DFT results

compound, symmetry, case, experiment, theory, remark, result
Al4 C5 Zr2, "R-3m, No. 166", -, -, DFT (LDA), -, calculated band gap 0.00 eV
Hf2 Mg1 O5, "Cmcm, No. 63", -, -, SevenNet-0 (machine-learned potential), -, V/N 13.5 Å³ per atom
Cs2 Nb1 O6 Ta1, "Pmm2, No. 25", -, -, DFT-r2SCAN, doubtful, reciprocal of the direction-averaged inverse hole effective mass 1.610 m₀
Cd1 Ga4 Mg1 O8, "F-43m, No. 216", -, -, DFT-PBEsol, -, bulk modulus B_0 174 GPa
Ni3Fe, R-3m, -, -, MACE-MPA-0 (machine-learned potential), -, energy relative to the Pmmn phase 67.14 meV atom⁻¹
O8 Si3 Ti1, "Cmmm, No. 65", "(100) biaxial strain, ε = -1.6%", -, r2SCANh, -, calculated band gap 3.37 eV
P2 Si1 Zn1, "I-42d, No. 122", at the lattice parameters of ZnGeP2, "unstrained P2 Si1 Zn1 (I-42d): hole mass 0.4 m_e (300 K, Hall effect)", WC, -, reciprocal of the direction-averaged inverse hole effective mass 0.255 m₀
Co1 Fe4 Ni3, "I4/mmm, No. 139", -, -, SevenNet-0 (machine-learned potential), -, min. optical phonon freq. at Γ (imag. as negative) 89.67 cm⁻¹
Al6PAs2Sb3, P3m1, -, -, DFT-PBEsol, without LO-TO splitting, highest-frequency Γ mode without LO–TO splitting 420 cm⁻¹
Pb1 Se8 Ta2 Ti1, "Cm, No. 8", -, -, DFT-PBEsol, -, d_min(Se–first shell) 2.360 angstrom; largest Se–ligand distance in the first coordination shell 2.690 angstrom
fluorite-type BaCl2, -, -, -, DFT-PBE, -, calculated smallest direct gap 5.612 eV
Al3 Ga3 N4 P2, "Amm2, No. 38", -, -, PBE+D3(BJ), -, D_calc 4.040 g/cm^3; mean nearest-neighbour (NN) spacing 2.011 angstrom; a 4.207 angstrom; lattice parameter b 3.424 angstrom; unit cell dimension c 23.28 angstrom; first-shell ⟨d⟩ at the Ga site 2.049 angstrom